With DFT (PBEsol), we obtain for orthorhombic MgCdZnS3 (C2221, #20) an electron effective mass m* of 0.19 m0. Calculations on a neutral nickel antisite on the arsenic site (site 3 of 4) in monoclinic Co3Ni3P2As4 (Cm, #8) (24-atom cell, from the pure elements) with DFT (PBE) (remark: doubtful: it includes the strain energy of another functional's geometry) yield an E_form of 1.34 eV. With DFT (PBE), we obtain for lead-site indium in tetragonal Ca2Au2Pb (P4/mbm, #127) (1 in 6) (remark: doubtful: it includes the strain energy of another functional's geometry) a substitutional energy of -0.11 eV. With vdW-DF-C09, we obtain for orthorhombic HFeSe2 (Pnnm, #58) (remark: doubtful: it includes the strain energy of another functional's geometry) an E_f of -0.11 eV per atom. Calculations on CsMgCl3 (P63/mmc) with DFT (PBEsol) yield a mean atomic volume of 27.6 Å3/atom. Calculations on a sheet of ThTe2I2 (C2/m) (3 layers) with r2SCAN+D3(BJ) yield an E_vac − E_VBM of 5.62 eV. Calculations on silicon-site boron in α-quartz SiO2 (1 in 9) with DFT (LDA) yield an a of 4.842 Å, a unit-cell edge length c of 5.300 Å, a mean distance between the dopant and its 4 nearest neighbours of 1.455 Å and a change in average atomic volume of -3.541 %. With MACE-MPA-0 (machine-learned potential), we obtain for the (100) face of orthorhombic ordered PtGe0.5Si0.5 (Pmn21, #31) (5.5 Å film) a specific surface energy of 1.19 J/m².